Calculated properties

Calculations on intermetallic Zr₄NiGa (space group P4/mcc, tetragonal) with HSE12s yield a calculated band gap E_g of 0.00 eV.
With optB88-vdW, we obtain for Sb_Si (site 4 of 4) in Sn₄Si₄CGe₇ (space group P1, triclinic) (1/8 substitution) a substitution energy E_sub of 0.65 eV.
Calculations on the indium aluminum gallium antimonide InAlGa₆Sb₈ (space group Pm, monoclinic) (middle dopant–dopant configuration) with LDA (remark: doubtful: it includes the strain energy of another functional's geometry) yield an E(pair) − E(isolated defects) of 0.007 eV.
With MS-PBEl, we obtain for intermetallic Ca₅Ag (space group C2/m, monoclinic) a density of states within about 0.4 eV of the Fermi energy of 1.007 states/eV per atom.
Calculations on the (010) facet of ZrHf₃C₂N₂ (space group C2/m, monoclinic) (slab thickness = 4.9 Å) with LDA yield a work function of 3.33 eV.
Calculations on the (100) surface of NiAl2 (space group C2/m) (19.2 Å film) with LDA (remark: doubtful: it includes the strain energy of another functional's geometry) yield a specific surface energy of 1.30 J m-2.
Calculations on the (0001) surface of In2Te3 (space group R-3c) (6.7 Å film) with r2SCAN yield a CBM depth below vacuum of 4.91 eV.
With r2SCAN, we obtain for a neutral Bi-on-Ga antisite (5-fold site) in Sr2Pt4Ga3Bi (space group C222) (30-atom cell, from the pure elements) a defect formation energy of 1.07 eV.
Calculations on neutral V_Co in intermetallic HfCoNi₄ (space group F-43m, cubic) (24-atom cell, chemical potentials of the pure elements) with r2SCAN (remark: doubtful: it includes the strain energy of another functional's geometry) yield a defect formation energy of 1.48 eV.
Calculations on the (010) facet of InSb₃Se₆ (space group P2₁/m, monoclinic) (slab thickness = 4.1 Å) with PBEsol yield a specific surface energy of 0.20 J m-2.
Calculations on MgCu3S2Te2 (space group C2) with TM (remark: doubtful: it includes the strain energy of another functional's geometry) yield an enthalpy of mixing ΔH_mix from the I-42d end members Cu₂STe and Mg₂STe of 32.90 meV atom⁻¹.
Calculations on the cesium potassium rhodium chloride Cs₂KRhCl₆ (space group Fm-3m, cubic) with SG4 yield a directional harmonic mean hole mass ⟨1/m_h*⟩⁻¹ of 4.015 m0.